First-principles data

Crystal; Space group; Theory; Result
tetragonal Sc2ZrCu3; P4/mmm; r2SCAN meta-GGA; "Sc 3d partial density of states at the Fermi level per eV per Sc atom 0.77; Zr 4d partial density of states at the Fermi level per eV per Zr atom 1.03; Cu 3d partial density of states at the Fermi level per eV per Cu atom 0.11"
monoclinic KCu3Cl6; C2/m; r2SCAN meta-GGA; ΔH_f -1.00 eV per atom